First-principles data

Crystal  Space group  System  Theory  Result
ZrHf  P-6m2  -1.5% (0001) biaxial strain  r2SCAN  lowest optical phonon at the zone centre (negative if imaginary) 90.09 cm⁻¹
AlRbO2  Fd-3m  +1.6% (111) biaxial strain  PBE  mean electron effective mass 0.39 m_e